YMnIr [#74] by DFT (r2SCAN) -> R(450 nm) 49 %, R(550 nm) 51 %, R(633 nm) 56 %, R(650 nm) 56 %
In₂Ga₃Bi [#12] by DFT (r2SCAN) -> R(450 nm) 74 %, R(550 nm) 73 %, R(633 nm) 74 %, R(650 nm) 74 %